Computed values

compound & symmetry & system & theory & remark & γ_surf [J/m2] \\
\hline
cubic NpAs (001) & Fm3̄m & 5.7 Å thick & LDA & doubtful: it includes the strain energy of another functional's geometry & 1.2 \\
monoclinic K₂Li₃Br₅ (010) & C2/m & 4.2 Å thick & HSE06 & - & 0.2 \\
tetragonal RuCo₂Cu (100) & I4̄m2 & 5.3 Å thick & MACE-MPA-0 (machine-learned potential) & - & 2.2 \\
B11 TiAu (100) & P4/nmm & 9.9 Å thick & PET-OMat-S (machine-learned potential) & - & 1.7 \\
Y3ZnGa3Ge2 & P-62m & (10-10) surface, 18.3 Å film & HISS & doubtful: it includes the strain energy of another functional's geometry & 1.0 \\
Ti3In & Pm-3m & (111) surface, 4.7 Å film & vdW-DF3-opt2 & doubtful: it includes the strain energy of another functional's geometry & 1.8 \\
tetragonal HfSb₂ (101) & I4/mcm & 4.5 Å thick & r²SCAN & - & 0.9 \\
monoclinic RuPS (100) & P2₁/c & 5.3 Å thick & rev-vdW-DF2 & doubtful: it includes the strain energy of another functional's geometry & 1.6 \\
rhombohedral NiGeO₃ (112̄0) & R3̄ & 9.9 Å thick & rigid-ion Morse (force field) & - & 2.0 \\
orthorhombic InGa₂AsSb₂ (100) & Imm2 & 8.6 Å thick & PET-OMat-S+D3(BJ) (machine-learned potential) & - & 0.6 \\
pyroxene-type BiGaO₃ (001) & - & 9.9 Å thick & PBEsol & - & 1.3 \\
orthorhombic Ga₂Al₃P₄As (010) & Imm2 & 5.8 Å thick & PET-OMat-S+D3(BJ) (machine-learned potential) & - & 1.1 \\